Calculated properties

| formula | case | theory | remark | result |
|---|---|---|---|---|
| Ge-Si bond breaking by HF(aq) in SiGe modeled as a Ge(SiH₃)(OH)F-SiH₃ cluster | 3 extra explicit H2O, [etchant] = 1 M, associative pathway | ωB97M-V/C-PCM//B3LYP-D4 | this method missed its lab check; ωB97M-V's barriers for Ge and SiGe are far above those from measured etch rates | overall free-energy barrier ΔG‡ (25 °C, largest climb from the reactants or any earlier minimum) 173.9 kJ mol⁻¹; base-10 logarithm of the per-bond Eyring rate in s⁻¹ at 25 °C and an etchant concentration of 1 mol L⁻¹ -17.7 |
| reaction Al(hfac)* → Al* + hfac* on Al-terminated θ-CuAl2(001) precovered with 8.2 F per nm² | 1.83 nm² cell, hfac: hexafluoroacetylacetonate | rev-vdW-DF2 | this method puts whole depositions too far uphill; the surface itself rearranges; the layer rearranges into a lower form than its reference; an adsorbed state may be short-lived; may include a further rebuilding of the surface | reaction energy for separately adsorbed reactants and products -0.02 eV |